DFT results

According to GGA-PBEsol, NaMgHgSb in F-43m (remark: doubtful: the gap is so narrow that the bands may be inverted) has a CBM effective mass of 0.15 mₑ.
At the r²SCAN+D4 level, Mg2Zn3Se5 in I-4m2 shows a CBM effective mass of 0.16 mₑ.
At the mBEEF level, NaCaP in F-43m shows a CBM effective mass of 0.72 mₑ.
According to HSE, AgYSSe in R-3m has a CBM effective mass of 0.32 mₑ.
According to r²SCAN, HfCu4Te4 in I-42m has a CBM effective mass of 0.63 mₑ.
According to GGA-PBEsol, K3Cs3TeS2Se3 in R3 has a CBM effective mass of 0.41 mₑ.
According to GGA-PBEsol, KNO3 in R3m (under biaxial strain of -0.5% in the (10-10) plane) has a CBM effective mass of 2.62 mₑ.
At the HSE level, SnBaKRbI6 in R3 shows a CBM effective mass of 0.81 mₑ.
At the r²SCAN+D3(BJ) level, Te2AsPSe in C2/m shows a CBM effective mass of 0.12 mₑ.
At the DFT-LDA level, GaIn3Te2SeS in Cm shows a CBM effective mass of 0.10 mₑ.
According to r²SCAN, RhNa2O2F in P-3m1 has a CBM effective mass of 1.41 mₑ.
According to HSE12, NaTlTeBr4Cl2 in C2 has a CBM effective mass of 0.88 mₑ.